DFT results

PBEsol predicts that HfZrAg8 (C2/m, no. 12) (+2.4% [100] uniaxial strain) has an electronic DOS in a window of about ±0.2 eV centered on the Fermi energy of 0.416 states/eV per atom and a uniaxial tensile stress (negative in compression) of 2.645 GPa. GFN1-xTB (tight binding) predicts that Ti3SnO8 (P2, no. 3) has an average volume per atom of 9.0 Å3/atom. EV93 predicts that Mg3Cd2S5 (R3m) has a direction-averaged hole mass mh (harmonic mean) of 0.929 m0. rSCAN gives Rb2SCl4 (I4/mmm, no. 139) a conduction-band effective mass of 0.93 m0. PBEsol predicts that BaSrCl4 (P4/mmm) (+1.6% biaxial strain in the (110) plane) has an average volume per atom of 30.2 Å3/atom. OFR2 predicts that Ti3Ru4Ni2Al3 (P-3m1, no. 164) (P-3m1 atomic arrangement with 33% mixed pairs) (remark: doubtful: it includes the strain energy of another functional's geometry) has a ΔHf of -0.76 eV atom⁻¹. PBEsol gives TiAu4 (C2/m, no. 12) (remark: without LO-TO splitting) a top zone-centre optical mode of 220 cm⁻¹. PBEsol predicts that VCoGe2 (P4/nmm, no. 129) ((001) plane strained biaxially by +0.5%) has an electronic DOS in a window of about ±0.2 eV centered on the Fermi energy of 0.750 states/eV per atom, an energy difference ΔE with respect to the unstrained lattice of 0.672 meV/atom and a mean in-plane stress (negative in compression) of 1.598 GPa. PBEsol gives YAuZn4 (F-43m) a calculated energy band gap of 0.00 eV. SevenNet-0 (machine-learned potential) predicts that W2AlInS8 (C2/m) (C2/m order with 100% unlike pairs) has an average volume per atom of 21.0 Å3/atom. MACE-MPA-0 (machine-learned potential) gives Al4W5 (I4/mmm, no. 139) an average volume per atom of 15.5 Å3/atom. rVV10 gives C32H22Br2O2 (P-1) (at 2 GPa) (remark: doubtful: two programs disagree under rVV10) a conduction-band effective mass of 4.40 m0. r2SCAN+rVV10 gives GeSnS2Te2 (P-3m1, no. 164) an average volume per atom of 24.9 Å3/atom. r²SCAN predicts that MoAu3 (I4/mmm, no. 139) (remark: doubtful) has a lattice parameter c of 7.765 Å. revPBE0 predicts that TiMnRhGe (F-43m) has a calculated energy band gap of 1.72 eV. HSE06 gives Ba3Lu2O6 (I4/mmm, no. 139) a calculated minimum direct band gap of 3.891 eV and a median of the optical transition energies of 9.889 eV.